First-principles data

Cs2 Pd1 S8 Se4 Si5 (No. 140), phosphorus at the sulfur position; the study of a defect (r2SCAN, along one configuration coordinate); total Huang-Rhys (HR) factor of the defect centre: 7.4
K2S3O6 (Pnma), P on S's site; the study of a defect (r2SCAN, along one configuration coordinate); total Huang-Rhys (HR) factor of the defect centre: 19.5; room-temperature linewidth of the acceptor emission band: 0.75 eV
Cu1 Hf1 Hg1 Na1 O4 (No. 2), nickel at the copper position; the study of a defect (r2SCAN, along one configuration coordinate); total Huang-Rhys (HR) factor of the defect centre: 31.2